r2SCAN predicts that Al<sub>2</sub>BeSiN<sub>4</sub> [Pc, no. 7] has an energy of formation of -1.50 eV per atom.

r²SCAN+rVV10 predicts that NaKS<sub>2</sub> [P6<sub>3</sub>/mmc, no. 194] has an energy of formation of -1.06 eV per atom.

r2SCAN predicts that ZnBeS2 [R3m] has an energy of formation of -1.05 eV per atom.

r2SCAN gives HfMoN [P4/nmm] an energy of formation of -1.30 eV per atom.